Within HSE06, tetragonal strontium silver oxide SrAg2O4 [I41/a] is found to have a computed bandgap of 2.47 eV.

monoclinic lithium manganese oxide Li6Mn7O16 [C2/m] was studied in r²SCAN+U, where its maximum on-site magnetic moment equals 3.35 μB.